First-principles data

* intermetallic TiRhPt2 (P4/mmm): r2SCAN meta-GGA principal EFG component V_zz at the Pt site -6.00 ×10²¹ V/m², EFG asymmetry parameter η at the Pt site 0.33
* barium gold telluride (BaAuTe2) (I-42d), gold-197 Mössbauer spectra: r2SCAN+rVV10 quadrupolar splitting for Au 1.49 mm/s, principal EFG component V_zz at the Au site 14.1 ×10²¹ V/m², EFG asymmetry parameter η at the Au site 0.00
* intermetallic ScIrAl5 (P4/mmm): r2SCAN meta-GGA absolute value of the nuclear quadrupole coupling constant of iridium 162 MHz, highest-frequency Ir NQR line 80.9 MHz
* titanium manganese platinum carbide (Ti2MnPtC) (P4/mmm): r2SCAN + spin-orbit coupling m_L(Mn) with spins along the c direction 0.028 μB, orbital magnetic moment of manganese with spins along the a axis 0.000 μB
* Sr4Nb2O9 (P63/m), Cl on O's site, site 12i at 0.08 0.35 0.6: r2SCAN with HSE06 band edges classical nonradiative hole-trapping barrier (defect charge 0 before capture) 1.74 eV
* barium zirconium vanadium sulfide (Ba2ZrVS6) (Fm-3m): r2SCAN + spin-orbit coupling magneto-crystalline anisotropy energy density K_MCA -0.048 MJ/m³, magnetic anisotropy energy (MAE) -0.070 meV per magnetic atom
* lanthanum manganese cobalt germanide (LaMnCoGe2) (I-4m2): r2SCAN + spin-orbit coupling m_L(Mn) with spins along the c direction 0.008 μB, orbital magnetic moment of manganese with spins along the a axis 0.014 μB
* amorphous Ta62B26N6Nb6: r2SCAN meta-GGA (remark: a learned potential made the glass) Young modulus 215.570 GPa
* amorphous Sc0.7Si0.3O1.65 on Si: r2SCAN meta-GGA (remark: a learned potential made the glass; this method failed its lab check) density of the dielectric 3.206 g/cm3, optical dielectric constant of the insulator 3.405
* manganese carbide (Mn3C) (Cmcm): r2SCAN + spin-orbit coupling magneto-crystalline anisotropy energy density K_MCA 0.089 MJ/m³, magnetic anisotropy energy (MAE) 0.0079 meV per magnetic atom, μ₀H_K 0.36 T, κ (magnetic hardness) 0.54, upper bound on (BH)_max 77 kJ/m³
* gold iridium iodide (AuIrI4) (C2/c): r2SCAN+rVV10 principal EFG component V_zz at the Au site -39.4 ×10²¹ V/m², EFG asymmetry parameter η at the Au site 0.04, absolute value of the nuclear quadrupole coupling constant of gold 522 MHz, highest-frequency Au NQR line 261 MHz, principal EFG component V_zz at the Ir site 3.17 ×10²¹ V/m², EFG asymmetry parameter η at the Ir site 0.21
* MnPd4Sn (C2/m): r2SCAN + spin-orbit coupling μ_orb of Mn (spins ∥ [0.84 1 0.35]) 0.015 μB, μ_orb of Mn (spins ∥ [1 −0.22 0.03]) 0.016 μB